First-principles data

## Ni2Al (space group P2/m)
r2SCAN meta-GGA results
calculated density: 7.14 g/cm^3
signed distance to the hull of all other phases (positive above): 1 meV per atom
energy of cohesion: 4.81 eV atom⁻¹
total density of states (TDOS) at E_F: 0.27 per eV per atom

## anti-CdI2-type disilver oxide
r²SCAN+D4 results
calculated density: 9.16 g/cm^3
signed distance to the hull of all other phases (positive above): 80 meV per atom
total density of states (TDOS) at E_F: 0.46 per eV per atom
lab value: Ag2O (cubic, Pn-3m): density 7.22 g/cm³ (298 K)

## YInSe₂ (space group No. 166)
r²SCAN+rVV10 results
calculated density: 5.36 g/cm^3
signed distance to the hull of all other phases (positive above): 33 meV per atom
energy of cohesion: 4.60 eV atom⁻¹

## KMn₄NCl₆ (space group No. 113)
r²SCAN+U results
calculated density: 2.68 g/cm^3

## FePdF₅ (space group No. 5)
r²SCAN+U results
calculated density: 4.74 g/cm^3
signed distance to the hull of all other phases (positive above): 43 meV per atom

## TaW2BP2 (space group Amm2)
DFT (PBE) results
calculated density: 12.70 g/cm^3
signed distance to the hull of all other phases (positive above): 62 meV per atom
energy of cohesion: 6.88 eV atom⁻¹
total density of states (TDOS) at E_F: 0.36 per eV per atom

## Ag₂MgHfO₄ (space group No. 12)
DFT (PBE) results
calculated density: 7.16 g/cm^3
signed distance to the hull of all other phases (positive above): 3 meV per atom
energy of cohesion: 5.18 eV atom⁻¹

## TiPd₂Zn (space group No. 139)
r2SCAN meta-GGA results
calculated density: 9.30 g/cm^3
signed distance to the hull of all other phases (positive above): -22 meV per atom
energy of cohesion: 4.21 eV atom⁻¹
total density of states (TDOS) at E_F: 0.31 per eV per atom

## ZrMoP (space group P-62m)
DFT (PBE) results
calculated density: 7.53 g/cm^3
signed distance to the hull of all other phases (positive above): -60 meV per atom
energy of cohesion: 6.34 eV atom⁻¹
total density of states (TDOS) at E_F: 0.43 per eV per atom

## BAsH₂ (space group No. 198)
r2SCAN meta-GGA results
calculated density: 3.39 g/cm^3
signed distance to the hull of all other phases (positive above): 46 meV per atom
energy of cohesion: 3.45 eV atom⁻¹

## Fe2P2O7 (space group P-1)
r²SCAN+U results
calculated density: 3.85 g/cm^3

## CsTaSe5 (space group C2221), no spin
r²SCAN+rVV10 results
calculated density: 4.27 g/cm^3
energy of cohesion: 3.93 eV atom⁻¹

## NOCl₂ (space group No. 4)
PBE+D3 results
calculated density: 1.82 g/cm^3

## Re₆Co₁₆Si₇ (space group No. 225)
r2SCAN meta-GGA results
calculated density: 11.33 g/cm^3
energy of cohesion: 5.45 eV atom⁻¹
total density of states (TDOS) at E_F: 1.103 per eV per atom

## ordered Rb₀.₅Na₀.₅Li₂Sb (space group No. 166)
r2SCAN meta-GGA results
calculated density: 3.19 g/cm^3
energy of cohesion: 2.31 eV atom⁻¹

## Ti3RhPt2Ge3 (space group Imm2)
r2SCAN meta-GGA results
calculated density: 9.08 g/cm^3
energy of cohesion: 5.59 eV atom⁻¹
total density of states (TDOS) at E_F: 0.839 per eV per atom

## cadmium metaborate (CdB₂O₄) (space group No. 14)
r2SCAN meta-GGA results
calculated density: 4.43 g/cm^3
signed distance to the hull of all other phases (positive above): 34 meV per atom
energy of cohesion: 5.77 eV atom⁻¹

## Chevrel-phase CuMo₃S₄ (space group No. 2)
r²SCAN+rVV10 results
calculated density: 5.91 g/cm^3
signed distance to the hull of all other phases (positive above): 29 meV per atom
energy of cohesion: 5.02 eV atom⁻¹
total density of states (TDOS) at E_F: 0.56 per eV per atom
lab value: CuMo3S4 (rhombohedral Chevrel phase, R-3): density 5.82 g/cm³

## alpha-chromium sesquioxide
r2SCAN meta-GGA results
calculated density: 5.24 g/cm^3
energy of cohesion: 5.53 eV atom⁻¹
lab value: density 5.22 g/cm³ (296 K, bulk), cohesive energy 2680.4 kJ/mol (standard enthalpy of atomisation at 298 K)

## MnGe₂F₆ (space group No. 84)
r²SCAN+U results
calculated density: 2.71 g/cm^3
signed distance to the hull of all other phases (positive above): 65 meV per atom

## Hg₃Au₂S₄ (space group No. 15)
r²SCAN+rVV10 results
calculated density: 8.52 g/cm^3
signed distance to the hull of all other phases (positive above): 34 meV per atom
energy of cohesion: 2.61 eV atom⁻¹

## CaMo₂N₂ (space group No. 166)
r2SCAN meta-GGA results
calculated density: 6.94 g/cm^3
signed distance to the hull of all other phases (positive above): 187 meV per atom
energy of cohesion: 5.26 eV atom⁻¹
total density of states (TDOS) at E_F: 0.37 per eV per atom

## Ge2SiO6 (space group C2/m)
r²SCAN+rVV10 results
calculated density: 4.90 g/cm^3
signed distance to the hull of all other phases (positive above): 112 meV per atom
energy of cohesion: 5.51 eV atom⁻¹

## MoMn₄B₅ (space group No. 2)
r2SCAN meta-GGA results
calculated density: 6.86 g/cm^3
energy of cohesion: 5.38 eV atom⁻¹
total density of states (TDOS) at E_F: 0.33 per eV per atom

## KTaN2 (space group P63/mmc)
r2SCAN meta-GGA results
calculated density: 7.54 g/cm^3
signed distance to the hull of all other phases (positive above): 101 meV per atom
energy of cohesion: 5.61 eV atom⁻¹

## β-Fe₄Se₅
r2SCAN meta-GGA results
calculated density: 4.71 g/cm^3
signed distance to the hull of all other phases (positive above): -55 meV per atom
energy of cohesion: 3.91 eV atom⁻¹

## Cs2HgPt2Se4 (space group Fmmm)
r2SCAN meta-GGA results
calculated density: 6.79 g/cm^3
signed distance to the hull of all other phases (positive above): 100 meV per atom
energy of cohesion: 3.31 eV atom⁻¹

## RbCoBr₃ (space group No. 167)
r²SCAN+rVV10 results
calculated density: 4.66 g/cm^3
signed distance to the hull of all other phases (positive above): 40 meV per atom
energy of cohesion: 3.21 eV atom⁻¹

## BaPt₄Zn₄ (space group No. 87), non-spin-polarized
r²SCAN+rVV10 results
calculated density: 11.40 g/cm^3
energy of cohesion: 4.26 eV atom⁻¹
total density of states (TDOS) at E_F: 0.31 per eV per atom

## 9R-CsCoF₃
r²SCAN+U results
calculated density: 4.96 g/cm^3
signed distance to the hull of all other phases (positive above): -10 meV per atom

## scheelite erbium vanadate
r2SCAN meta-GGA results
calculated density: 6.80 g/cm^3
signed distance to the hull of all other phases (positive above): 23 meV per atom

## MnBe2 (space group P63/mmc)
r2SCAN meta-GGA results
calculated density: 4.32 g/cm^3
signed distance to the hull of all other phases (positive above): -116 meV per atom
energy of cohesion: 3.85 eV atom⁻¹
total density of states (TDOS) at E_F: 0.19 per eV per atom
lab value: density 4.494 g/cm³ (X-ray density)